Simulation summary

Al2ZnMg (I-4m2) | r²SCAN | Zn 3d projected DOS at the Fermi level (states/eV per Zn atom): 0.013 | Al 3p projected DOS at the Fermi level (states/eV per Al atom): 0.37
Ag2BaGeSe2S2 (C2) | HSE | theoretical Eg: 1.24 eV
RuV3Ti2 (R-3m) | r²SCAN | lightness (L*): 83 | a*: 5 | b* value: 4 | CIELAB chroma: 6
Sn3Pt4ZrSr2 (P-4m2) | r²SCAN | volume-specific absorption cross-section σ_abs/V of a small sphere in H₂O (400–700 nm): 19 μm²/μm³ | volume-specific absorption cross-section σ_abs/V of a small sphere in H₂O (700–1350 nm): 8.0 μm²/μm³
BaP4O11 (P21/c) | HSE | theoretical Eg: 7.11 eV
CuSrSi3 (I4mm) | r²SCAN | optical dielectric constant (real part, 633 nm): 4.1 | imaginary part of the relative permittivity at 633 nm: 20
Al9Mg2La (R-3m) | r²SCAN | volume-specific absorption cross-section σ_abs/V of a small sphere in H₂O (400–700 nm): 7.9 μm²/μm³ | volume-specific absorption cross-section σ_abs/V of a small sphere in H₂O (700–1350 nm): 2.1 μm²/μm³
Ga3CuGd (I4mm) | r²SCAN | distance between the nearest copper and gallium atoms: 2.34 angstrom | distance between the nearest gadolinium and gallium atoms: 3.07 angstrom